With PBEsol, we obtain for the exchange of a solute Co atom with a neighboring Cu vacancy in cubic copper (Fm-3m, No. 225) (hop length 2.53 Å, hop vector (0, 0.5, 0.5) in units of the lattice vectors a, b, c) (remark: not checked against measurements; the saddle point is unconfirmed) an energy barrier of 0.95 eV.